Calculated properties

| Crystal | Case | Functional | Remark | Result |
|---|---|---|---|---|
| amorphous InGaZnO4 (cooled at 270 K/ps) | Zn atom (bonded to 4 O; 3.47 Å from the defect) at an O vacancy holding one H (charge -1; as H on metal; the missing O was bonded to 2 In and 1 Zn; nearest metals In at 1.9 Å, In at 2.0 Å, In at 2.6 Å, Ga at 3.2 Å and Ga at 3.3 Å) | DFT (r2SCAN) | such values missed their lab check; a learned potential made the glass; metals trap two of the electrons, and in HSE06 such forms are almost never as stable as charge +1; includes a lasting rearrangement of the glass | ⁶⁷Zn quadrupole coupling C_Q (eQV_zz/h) 25.2 MHz; quadrupole asymmetry parameter η 0.31 |
| amorphous GaZnO_x (Ga/Zn = 1/5) | Zn atom (bonded to 4 O; 2.67 Å from the defect) at interstitial H (charge +1; as a hydroxyl; nearest metals Zn at 2.3 Å, Zn at 2.4 Å, Zn at 2.5 Å, Zn at 2.7 Å and Zn at 2.7 Å) | LAK on r2SCAN geometries | such values missed their lab check; a learned potential made the glass; includes a lasting rearrangement of the glass; the sign means little, as η is near 1 | ⁶⁷Zn quadrupole coupling C_Q (eQV_zz/h) 17.5 MHz |